First-principles data

SbTeSe (C2/m, #12), (100) surface, slab thickness = 18.8 Å by HSE06 (remark: doubtful) -> work function 5.5 eV
TlCuBiCl6 (C2), (100) surface, 13.8 Å film by r2SCAN+rVV10 -> magnetic moment 0.1 μB/atom